Simulation summary

formula; case; functional; remark; average Al-O back-bond ICOHP before surface modification (bonds that stay intact, surface Al that receives 1 added Cl) [eV]
initially bare amorphous Al2O3, after adsorbing 5.4 HCl per nm²; 1.11 nm² cell; r2SCAN+rVV10; "a rebuilt layer, which a real surface needn't reach; from a provisional projection; one patch of a glass that a learned potential made"; -6.43